{"formula": "NaCu3Mn4O12", "sg": "Im-3", "xc": "DFT (r2SCAN)", "net magnetic moment μ [Bohr magnetons per atom]": 0.50}
{"formula": "RbLi2Mn3SbAs2", "sg": "P4/nmm", "xc": "DFT (r2SCAN)", "volume [Å3/atom]": 22.5}
{"formula": "CaYScO4", "sg": "Pnma", "xc": "DFT (r2SCAN)", "crystal density [g/cm3]": 4.50, "formation energy with respect to competing phases [meV/atom]": 28, "atomisation energy per atom [eV per atom]": 6.74}
{"formula": "LiIn4Al3As6Te2", "sg": "P-4m2", "xc": "hybrid DFT (HSE06)", "theoretical smallest valence-to-conduction band separation at the same k-point [eV]": 1.48, "theoretical electronic band gap Eg with SOC included [eV]": 1.33}